When interstitial O near the interface of amorphous ZrO2 on amorphous Al2O3 (0.9 Å into the amorphous Al2O3 from interface 1, bonded to 2 Al + 1 Zr at charge +2, bonded to 3 Al at charge -2) is calculated with HISS (remark: one site in one model; a metastable level in HSE06; not converged with the cell's size; its depth differs with its charge; the same calculation in HSE06 missed its lab check), the transition level above valence band of amorphous ZrO2 (-1/-2) is 1.57 eV.